First-principles data

Within r2SCAN, LiCuHfSe₃ in P2₁/m is found to have a calculated band gap of 0.47 eV.

Within r2SCAN+U, In₃WO₇ in P1 is found to have a distance to the next valence band of its spin of 0.01 eV.

Within r2SCAN, Zr₅TiIn₃ in P6₃/mcm is found to have an elastic constant (C11) of 181 GPa, an elastic constant (C12) of 93.4 GPa, an elastic constant (C13) of 43.6 GPa, an elastic constant (C33) of 203 GPa and an elastic constant (C44) of 45.9 GPa.

Within r2SCAN+U+rVV10, NaFeAuI5 in C2/c is found to have an energy above hull of 93 meV/atom, a density of 4.82 g/cm³ and a formation energy with spin-orbit coupling of -0.436 eV/atom.

Within r2SCAN, KP₄N₇ in Pmn2₁ is found to have a calculated least direct gap of 4.75 eV.

Within r2SCAN, Pt₄Cu₃Sb in I4/mmm is found to have an interband ε2 (3 eV) of 13 and an interband ε2 (5 eV) of 6.5.

Within HSE06, C₉H₁₀NO₁₂Tb in P1̄ (remark: 4f levels left out) is found to have a calculated least direct gap of 4.74 eV.

CrF₃·3H₂O in R3m was studied in r2SCAN+U+rVV10, where its field gradient Vzz (Cr) equals -0.40 ×10²¹ V/m², its field gradient's asymmetry (Cr) equals 0.00, its quadrupole coupling size (Cr) equals 1.45 MHz, its highest NQR line (Cr) equals 0.724 MHz, its field gradient Vzz (O) equals -14.1 ×10²¹ V/m² and its field gradient's asymmetry (O) equals 0.54.

Within r2SCAN+rVV10, C₁₅H₁₃N₅O₂ in Pc is found to have a nearest neighbours (H–O) of 0.99 Å, a nearest neighbours (H–N) of 1.04 Å, a nearest neighbours (C–H) of 1.08 Å, a nearest neighbours (C–O) of 1.23 Å, a nearest neighbours (C–N) of 1.29 Å and a nearest neighbours (N–N) of 1.30 Å.

Within r2SCAN+rVV10 shifted to the HSE06 gap, Ba₅In₄Te₄Se₇ in Imm2 is found to have a refractive index at long wavelengths of 2.54, an electronic permittivity of 6.43, a refractive index at 589 nm of 2.88, a birefringence at long wavelengths of 0.118, a birefringence at 589 nm of 0.293 and an onset of direct absorption at 1 per μm of 2.03 eV.

Within r2SCAN, antimony-121 Mössbauer spectra of Ca₂Ir₂Sb in C2/c is found to have an isomer shift against InSb (Sb) of 1.91 mm/s, a quadrupole coupling (Sb) of -3.63 mm/s, a field gradient Vzz (Sb) of 8.27 ×10²¹ V/m² and a field gradient's asymmetry (Sb) of 0.76.

FeTi₃Sb₂(PO₄)₆ in R3 was studied in r2SCAN+U shifted to the HSE06 gap, where its refractive index at long wavelengths equals 1.82, its electronic permittivity equals 3.30, its refractive index at 589 nm equals 1.71, its birefringence at long wavelengths equals 0.044, its birefringence at 589 nm equals 0.154 and its onset of direct absorption at 1 per μm equals 1.84 eV.

Nb6NiIr in Pm-3 was studied in r2SCAN, where its colour CIELAB (L*) equals 85, its colour CIELAB (a*) equals 0.00, its colour CIELAB (b*) equals 0.00 and its colour CIELAB (C*) equals 0.00.

Ba₂In₄GaSn₃ in P4̄m2 was studied in r2SCAN, where its mean Bader charge (Ba) equals 1.31 e, its mean Bader charge (In) equals -0.11 e, its mean Bader charge (Ga) equals -0.45 e and its mean Bader charge (Sn) equals -0.58 e.

Within r2SCAN, Ti₂Mo₂C₃ in C2/m is found to have a shear modulus of 144 GPa, a Young's modulus of 358 GPa, a Poisson ratio of 0.24, a density of 6.70 g/cm³, a hydrostatic bulk modulus of 232 GPa and a universal anisotropy index of 0.29.

RhPdGaAl in P4mm was studied in r2SCAN, where its volume equals 13.9 Å³ per atom.

Within r2SCAN, Ti2ZnGa3 in Cmmm is found to have a states at the Fermi level per eV per atom of its element (Ti 3d) of 0.93, a states at the Fermi level per eV per atom of its element (Zn 3d) of 0.012, a states at the Fermi level per eV per atom of its element (Ga 4s) of 0.015 and a states at the Fermi level per eV per atom of its element (Ga 4p) of 0.15.

Within r2SCAN+rVV10, C₁₂H₉GdN₂O₈ in Cc is found to have an electrons per atom (filled shells, Gd 4f) of 7.1, a band centre from the valence band top (filled shells, Gd 4f) of -3.14 eV, an electrons per atom (filled shells, C 2p) of 2.4, a band centre from the valence band top (filled shells, C 2p) of -5.52 eV, an electrons per atom (filled shells, O 2p) of 4.8 and a band centre from the valence band top (filled shells, O 2p) of -4.06 eV.

Within r2SCAN, Hf₂Pd₃Zn₂ in C2/m is found to have a unscreened plasma energy of free electrons of 3.42 eV, a least unscreened plasma energy over polarisations of 3.20 eV, a lowest plasmon of 11.80 eV, a plasmonic quality −ε1/ε2 at 633 nm of 0.26, a sunlight absorbed by an opaque piece of 43 % and a daylight through a 10 nm film of 34 %.

Within r2SCAN+rVV10, AgTeSe₂ in Pmn2₁ is found to have an electrons per atom (filled shells, Ag 4d) of 9.8, a band centre from the Fermi level (filled shells, Ag 4d) of -3.53 eV, an electrons per atom (filled shells, Te 5s) of 1.9, a band centre from the Fermi level (filled shells, Te 5s) of -11.57 eV, an electrons per atom (filled shells, Te 5p) of 3.6 and a band centre from the Fermi level (filled shells, Te 5p) of -3.62 eV.

Ag(HF2)2 in Fddd was studied in r2SCAN+rVV10, where its nearest neighbours (H–F) equals 1.14 Å and its nearest neighbours (Ag–F) equals 2.11 Å.

YZr₈ in I4/mmm was studied in r2SCAN, where its elastic constant (C11) equals 116 GPa, its elastic constant (C12) equals 39.5 GPa, its elastic constant (C13) equals 69.9 GPa, its elastic constant (C33) equals 102 GPa, its elastic constant (C44) equals 45.0 GPa and its elastic constant (C66) equals 16.7 GPa.

Within r2SCAN, Zr3FeC in Cmcm is found to have a calculated band gap of 0.00 eV.

K₂Fe(CO₃)(PO₄) in P2₁/m was studied in r2SCAN+U shifted to the HSE06 gap, where its refractive index at 589 nm (along b) equals 1.61, its refractive index at 589 nm (nearly perpendicular to the bc plane) equals 1.64 and its refractive index at 589 nm (at 3° from c) equals 1.73.

C₁₀H₁₂N₂O₇ in P1 was studied in r2SCAN+rVV10, where its electron mass (along a) equals 1.3 m_e, its electron mass (at 6° from b) equals 20 m_e and its electron mass (at 5° from the normal to the ab plane) equals 47 m_e.

YAu₄Al₈Si in I4/mmm was studied in r2SCAN, where its states at Fermi level with spin-orbit coupling equals 0.25 per eV per atom.

Sr₂Pt₃InGa₄ in P4̄m2 was studied in r2SCAN, where its mean Bader basin volume (Sr) equals 18.3 Å³, its mean Bader basin volume (Pt) equals 27.3 Å³, its mean Bader basin volume (In) equals 21.7 Å³ and its mean Bader basin volume (Ga) equals 16.6 Å³.

Li2FeO3 in C2/m was studied in r2SCAN+U, where its distance to the next valence band of its spin equals 0.04 eV.

Within r2SCAN, Li₂HfAl₉ in P4/mmm is found to have a colour CIELAB (L*) of 87, a colour CIELAB (a*) of -1, a colour CIELAB (b*) of -1 and a colour CIELAB (C*) of 1.

Within r2SCAN, Zr₆PdC₄ in Cmcm is found to have a volume of 15.2 Å³ per atom.

Within r2SCAN+rVV10, K2PaUS6 in P4/mmm is found to have a magnetic moment of 0.00 μB per atom.

TiCo₄Zn in F4̄3m was studied in r2SCAN, where its states at the Fermi level equals 1.07 per eV per atom.